First-principles data

## the reaction Ru(acac)2(CO)2* → Ru(CH3C(O)CHC(CH2)O)(acac)(CO)2* + H* on Ru(0001) precovered with 5.0 H per nm², 1.59 nm² cell, acac: acetylacetonate
RPBE//rev-vdW-DF2 results
remark: the search may have missed a lower arrangement of the layer; the reactant is unbound in this method, so this means little
energy barrier for the surface reaction from the adsorbed initial state: 0.13 eV

## B4 ZnO with 6.25 uncompensated O vacancies per 100 O sites, fully relaxed Zn$_{48}$O$_{45}$ supercell, single-domain
r2SCAN+rVV10 results
remark: not checked against measurements; may be wrong, to judge by measurements
piezoelectric strain constant d$_{33}$: 11.1 pm/V
piezoelectric strain constant d$_{31}$: -5.3 pm/V
piezoelectric strain constant d$_{15}$: -11.0 pm/V
effective piezoelectric coefficient d33,f of a clamped film along c: 5.95 pm/V

## H-adsorbed Mo(110) (θ = 10.7 H/nm², initially adsorbate-free surface), reaction 1/2 H2(g) → H(surface), 0.84 nm² surface cell
r2SCAN+rVV10 results
remark: this method missed its lab check
average reaction energy from zero to this coverage: -0.82 eV
interval-averaged reaction energy (coverage from 7.2/nm² to the current coverage): -0.79 eV

## gaseous MgCl(NH2)⁻, doublet, anion of: amidochloromagnesium
ωB97X-D3(BJ) results
zero-point energy: 0.668 eV
lowest harmonic vibrational frequency: 120 cm^-1
maximum harmonic wavenumber ν̃_max: 3638 cm^-1

## InGaZnO$_{4}$ (amorphous, quench rate = 270 K/ps), O atom (bonded to 1 In, 1 Ga and 1 Zn; 2.57 Å from the defect) at an O vacancy holding one H (charge -1; as H on metal; the missing O was bonded to 2 In and 2 Zn; nearest metals Zn at 1.7 Å, Zn at 1.9 Å, In at 2.7 Å, In at 2.7 Å and Ga at 3.2 Å)
DFT-r2SCAN results
remark: not checked against measurements; a learned potential made the glass; metals trap two of the electrons, and in HSE06 such forms are almost never as stable as charge +1; includes a lasting rearrangement of the glass; without the cell's charged background, about 0.2 eV higher per unit of positive charge; with the core hole its sign may differ
ΔE$_{B}$(O 1s, initial state) with respect to the pristine-film O average: 0.01 eV
initial-state oxygen 1s core-electron binding energy minus that of the same atom without the defect: 0.18 eV

## polar orthorhombic (Pca21) ZrO2 with Ge on 12.5% of the cation sites, with the dopants filling adjacent cation planes in turn, normal to the polar phase's a axis, stress-free, Zr28Ge4O64 cell, uniform polarization reversal with oxygen crossing the cation planes, through Pbcm
HSE06 on r2SCAN+rVV10 geometries results
remark: not checked against measurements
ferroelectric switching barrier: 209.0 meV per formula unit

## reactant complex of the gas-phase protolysis NiCp2 + HCOOH → Ni(HCOO)Cp + CpH, triplet electronic state
PW6B95-D3(BJ)//ωB97X-D3(BJ) results
remark: not checked against measurements
H$_{rel}$ (298 K, separated reactants as zero): -17.3 kJ/mol

## RuCp2 adsorbed on bare CoSi2(111), ending in a Si-Co-Si trilayer, coverage 0.91 per nm², intact
r2SCAN+rVV10 results
surface preparation energy (distortion to the adsorption geometry): 0.00 eV
distortion energy of the adsorbate, E$_{dist}$,ads: 0.04 eV
interaction energy of adsorbate and substrate frozen in their adsorbed geometries: -0.67 eV
nonlocal dispersion component of E$_{ads}$: -0.47 eV

## clean (111) surface of copper, reaction Hf(OtBu)4 → Hf(OtBu)3* + OtBu* (Hf(OtBu)4 = tetrakis(tert-butoxo)hafnium), 1.48 nm² supercell
RPBE//r2SCAN+rVV10 results
remark: r2SCAN+rVV10 missed its lab check on barriers; crowded by its periodic images
E$_{a}$ from the adsorbed state: 0.39 eV
apparent barrier (transition state vs. separated reactants): 3.08 eV

## WO$_{2}$F/t-WSi$_{2}$(112) (Si-terminated)
RPBE//rev-vdW-DF2 results
remark: the same calculation in rev-vdW-DF2 missed its lab check
E$_{ads}$ (negative if bound): -3.50 eV
formation energy referenced to solid W and gas-phase HF, H$_{2}$O and H$_{2}$: -2.17 eV

## bare rutile SnO2(110), ordered monolayer of the thiol C8H18S (R-SH → RS* + H*, R = octyl, H* on a surface anion), areal density 3.11 nm⁻², 2-molecule supercell
rev-vdW-DF2 results
remark: this kind of calculation missed its lab check; sensitive to the slab's thickness; such changes were mostly too negative
coating-induced vacuum level shift without band bending: -1.40 eV

## Pt(111) with adsorbed cyclo-C(CH)CCHCHCH
rev-vdW-DF2 results
shortest adsorbate-to-substrate C–Pt bond distance: 1.97 Å
longest C-C bond length in the adsorbate: 1.47 Å

## gas-phase dissociation MoCl5(OMe2)⁻ → MoCl4(OMe2)⁻ + Cl
ωB97M-V//ωB97X-D3(BJ) results
remark: not checked against measurements; far from the other functionals
reaction energy for dissociation at 0 K: 2.93 eV

## otherwise H-covered Si(110), band of the Si-H stretch of SiH bonded to three Si (3 modes per cell) at the reacting site before the step SiHCl3(g) → SiCl3* + H* (at two bonded surface atoms (bare Si and bare Si)), 1.3 nm² cell
DFT-PBEsol results
remark: not checked against measurements; rough, from few k-points
in-plane IR intensity per cell (x + y): 210 km/mol

## Os⁻ + Cl channel of DEA to gaseous OsCl
PBE0-D3(BJ)//ωB97X-D3(BJ) results
remark: not checked against measurements; includes a large, rough spin-orbit shift
thermodynamic threshold energy at 0 K: 2.70 eV

## gas-phase abstraction from WF$_{5}$ by atomic hydrogen to form WF$_{4}$ and HF
CCSD(T)//ωB97X-D3(BJ) results
remark: the same calculation in ωB97M-V missed its lab check on transition metals' reaction enthalpies; strong spin-orbit coupling is left out
ΔH$_{r}$(T = 298 K): -125.9 kJ/mol

## La_Ti in the TiN(001)–m-ZrO$_{2}$(010)–TiN(001) capacitor stack with 5.5 surplus O per nm², at interface 1, in the electrode monolayer next to the oxide, with 5 N–defect and 1 O–defect bonds, 9.2×10¹³ cm⁻²
DFT-HSE06 results
remark: one site in one model; a hybrid's energy for a metal is a doubtful reference; not checked against measurements
ΔE$_{form}$ (Fermi level of the electrode, dhcp La and hcp Ti reference phases): 0.92 eV

## gas-phase dissociative electron attachment e⁻ + GaBr3(NHMe2) → GaBr2(NHMe2) + Br⁻
PBE0-D3(BJ)//ωB97X-D3(BJ) results
remark: not checked against measurements
thermodynamic threshold energy at 0 K: 0.58 eV

## ion-pair production in the gas phase (e + Hf(OH)$_{2}$ → Hf(OH)⁺ + OH⁻ + e)
r2SCAN-D4//ωB97X-D3(BJ) results
remark: not checked against measurements
thermodynamic threshold energy at 0 K: 10.12 eV

## wurtzite AlN containing 16.7 at.% lanthanum relative to total cations, (0001) thin film under -1% biaxial strain, one quasirandom Al$_{40}$La$_{8}$N$_{48}$ supercell
DFT-PBEsol results
remark: not checked against measurements
a-axis length: 3.218 Å
cell parameter c: 5.224 Å

## amorphous Ga-Zn oxide (Ga:Zn = 1:2), Zn atom (bonded to 4 O; to 5 O without the defect; 3.85 Å from the defect) at an O vacancy holding one H (charge +1; as H on metal; the missing O was bonded to 2 Ga and 1 Zn; nearest metals Ga at 1.7 Å, Zn at 2.9 Å, Ga at 3.0 Å, Zn at 3.4 Å and Zn at 3.4 Å)
HSE06 on r2SCAN geometries results
remark: such values missed their lab check; a learned potential made the glass
electric quadrupole interaction constant C_Q(⁶⁷Zn): -28.3 MHz

## amorphous SiO$_{2}$ with a free OH coverage of 1.4 per nm², ligand transfer O* + CCl4 → O-CCl3* + Cl*, which hands Cl to a top Si atom (originally bonded to 4 O), 1.45 nm² surface cell
HSE06-D3(BJ)//r2SCAN+rVV10 results
remark: not checked against measurements; one patch of a glass that a learned potential made; the site is in a strained three-membered ring; the surface is metastable, as it has a lower form
adsorption energy before reaction (negative if bound): -0.62 eV
product energy with respect to the separated reactants: -1.78 eV

## HfO$_{2}$(-111) (monoclinic, hydroxylated, 2.3 terminal OH nm⁻² + 2.3 bridging OH nm⁻²), C atom (in C9H17HfN2O3; bonded to H, 2 C and Hf; C-C 1.38 to 1.42 Å, C-Hf 2.52 Å) of the adsorbed product of the step O-Hf(C5H5)(NMe2)2* + O3 → O-Hf(NMe2)2(C5H5O3)* (earlier: HfCp(NMe2)3 binds at O-H and loses NMe2 as HNMe2), 0.76 nm⁻² coverage
r2SCAN ΔSCF on r2SCAN+rVV10 geometries results
remark: not checked against measurements; the product may have lower forms
carbon 1s core-electron binding energy shift (ΔCEBE) relative to C bonded to H, 2 C and Hf in tris(dimethylamino)cyclopentadienyl hafnium vapor: 0.14 eV
initial-state part of the C 1s shift (relative to C bonded to H, 2 C and Hf in gaseous HfCp(NMe2)3): 0.98 eV
final-state (screening) part of the C 1s shift (relative to C bonded to H, 2 C and Hf in gaseous HfCp(NMe2)3): -0.84 eV

## cubic Al$_{2}$Ca (Fd-3m, cubic), Ca-site vacancy
RPBE + dilute-defect thermodynamics with r2SCAN vibrations results
remark: the same calculation in r2SCAN missed its lab check on diffusion in compounds
lg c$_{d}$ at thermal equilibrium, 400 °C, stoichiometric material, c$_{d}$ per lattice site: -10.5
log10 of the equilibrium defect concentration per lattice site at 400 °C with 0.2 at.% excess Al: -6.8
log10 of the equilibrium defect concentration per lattice site at 400 °C with 0.2 at.% excess Ca: -15.4

## interstitial H near the interface of Si4O5N2 on Si(001), 8.2 Å into the Si from interface 2, bonded to 2 Si at charge +1, bonded to 1 Si at charge -1
TASK results
remark: one site in one model; shallow levels aren't counted
stable charge state q for E$_{F}$ = E$_{V}$ (Si): 1 e
thermodynamically stable charge state for E$_{F}$ at the Si CBM: -1 e

## interstitial H near the strained-Si$_{0.75}$Ge$_{0.25}$/Si(001) interface (pseudomorphic), depth 4.1 Å in Si (interface 1), bonded to 2 Si in charge state +1 and to 1 Si in charge state -1
DFT-r2SCAN results
remark: one site in one model; shallow levels aren't counted; its depth differs with its charge
q(E$_{F}$ = E$_{VBM}$), Si$_{0.75}$Ge$_{0.25}$: 1 e
equilibrium charge state with E$_{F}$ at the conduction band edge of Si$_{0.75}$Ge$_{0.25}$: -1 e

## amorphous indium gallium zinc oxide with an atomic ratio of In:Ga:Zn = 1:3:2, metal with a share of the trapped electrons at an O vacancy (charge 0)
HSE06 ΔSCF on r2SCAN geometries results
remark: not checked against measurements; a learned potential made the glass
ΔBE(In 3d) relative to the In mean in the defect-free film (max of 7 In sites): 0.05 eV
In 3d binding energy shift scatter (1σ, 7 sites where the selected atom is In): 0.27 eV
average Zn 2p binding energy shift for 4 sites occupied by Zn, with respect to the Zn average in the defect-free film: -0.10 eV
Zn 2p binding energy minus its mean value in the defect-free film (minimum over 4 Zn sites): -0.17 eV
ΔBE(Zn 2p) relative to the Zn mean in the defect-free film (max of 4 Zn sites): 0.03 eV
Zn 2p binding energy shift scatter (1σ, 4 sites where the selected atom is Zn): 0.09 eV

## isolated system of one neutral yttrium atom and one neutral gold atom, lowest electronic state found, classical scattering, repulsive part of the potential, vs. center-of-mass energy
scalar-relativistic LDA results
remark: not checked against measurements
transport cross section at 100 eV: 5.10 Å²
transport cross section at 300 eV: 3.37 Å²
transport cross section at 1000 eV: 1.97 Å²
transport cross section at 3000 eV: 1.09 Å²

## PtPb (P63/mmc), r2SCAN structure
LAK results
average Fermi velocity: 9.70 ×10⁵ m/s

## H2O adsorbed on chlorinated α-Al2O3(0001), with 5.1 terminal Cl and 5.1 bridging OH per nm², coverage 0.73 × 10¹⁴ cm⁻², molecular state
rev-vdW-DF2//r2SCAN+rVV10 results
remark: not checked against measurements
adsorption energy E$_{ads}$ (negative = exothermic): -0.74 eV

## gaseous Mo(SiH3O)(OH)I2
r2SCAN-D4//ωB97X-D3(BJ) results
remark: the singlet is spin-contaminated, so the true gap may be twice this
E(singlet) − E(triplet): 39.0 kJ/mol

## gaseous ZnO, name: zinc monoxide
ωB97M-V//ωB97X-D3(BJ) results
remark: spin-contaminated; not a one-electron transition, so may not be a spectrum's first strong band
O 2p character of the orbital vacated on vertical ionization: 98 %
RMS radius of the vertically ionized orbital: 0.9 Å